First-principles data

bare ($\bar{1}$11) surface of monoclinic ZrO$_2$, surface Zr atom (bonded to 6 O, and to N of the adsorbate; 1.1 Å below the adsorbate-free surface's top heavy atom; one of 4 alike) beside the adsorbed product of the step Hf(NMe2)3* → Hf(NMe2)2* + NMe2* (earlier: Hf(NMe2)4 dissociates at its bond to NMe2), at a coverage of 0.75/nm²
functional: PBEsol ΔSCF on r²SCAN+rVV10 geometries
remark: its lab check passed, but had no case like this; the product may have lower forms; less sure for a transition metal in a compound
zirconium 3d5/2 core-electron binding energy shift (ΔCEBE) from the same level in the substrate: -0.15 eV